Q: What does HSE06 give for MgYCuP2(11-20) (space group No. 156) (16.0 Å film)?
A: The computed minimum direct band gap is 1.575 eV.

Task: estimate the HSE06 result for ordered Ba3Al0.5In1.5O6 (space group No. 38).
Answer: computed band-gap energy 2.1 eV

Task: estimate the BEEF-vdW result for the (100) surface of Ag2CuSnSe4 (space group I-42m) (8.5 Å film).
Answer: average DOS within approximately ±0.2 eV of the Fermi level 0.496 states/eV per atom

Task: estimate the HSE06 result for ordered CdSe0.5Te0.5(010) (space group No. 8) (8.9 Å film).
Answer: CBM depth below vacuum 3.8 eV

Q: What does MACE-MPA-0+D3(BJ) (machine-learned potential) give for InGaS3 (space group Cmc21)?
A: The volume per atom is 22 A^3/atom.

Task: estimate the HSE06 result for a neutral niobium antisite on the aluminum site (site 2 of 2) in D022 NbAl3 (36-atom cell, Nb-rich) (remark: doubtful: it includes the strain energy of another functional's geometry).
Answer: formation enthalpy 1.5 eV

Q: What does HSE06 give for Nb4VIr5(110) (space group No. 123) (4.0 Å film) (remark: doubtful: it includes the strain energy of another functional's geometry)?
A: The specific surface energy is 3.0 J/m2.

Q: What does r²SCAN give for Li3AgO4 (space group No. 47)?
A: The density ρ is 3.276 g/cm³, the mean nearest-neighbour (NN) spacing is 1.862 Å, the unit cell dimension a is 3.118 Å, the b lattice parameter is 4.849 Å, the c is 6.459 Å and the Li–neighbour distance averaged over the 4 closest atoms is 2.027 Å.

Task: estimate the PBEsol result for an arsenic substitutional on nitrogen (site 4 of 4) in VW4CN4 (space group No. 156) (1 in 16).
Answer: substitution energy 3.8 eV

Task: estimate the PBEsol result for S substituting for O (site 5 of 7) in LaTi3O7 (space group P21/m) (1 in 28).
Answer: substitution energy 3.7 eV

Q: What does HSE06 give for Mg4ScSe5(001) (space group No. 139) (13.7 Å film)?
A: The average DOS within approximately ±0.2 eV of the Fermi level is 0.231 states/eV per atom.

Task: estimate the HISS result for a neutral Ge-on-Te antisite (next to 2 Ag, 1 Ge and 3 Sn) in Ag2Sn3GeTe6 (space group P-1) (36-atom cell).
Answer: average DOS within approximately ±0.4 eV of the Fermi level 0.275 states/eV per atom

Q: What does HSE12s give for Nb4MoGe3 (space group No. 15)?
A: The average DOS within approximately ±0.4 eV of the Fermi level is 0.475 states/eV per atom.

Q: What does PBEsol give for LaCoBC (space group Cc) (remark: doubtful: the average over energy may be far from the value at the Fermi level itself, and can even change the other way)?
A: The average DOS within approximately ±0.4 eV of the Fermi level is 0.618 states/eV per atom.

Q: What does BEEF-vdW give for Mg3RhCu2(10-10) (space group No. 164) (3.8 Å film)?
A: The vacuum work function is 3.7 eV.

Q: What does PBEsol give for Au3Ag(11-20) (space group No. 187) (5.7 Å film)?
A: The vacuum work function is 4.9 eV.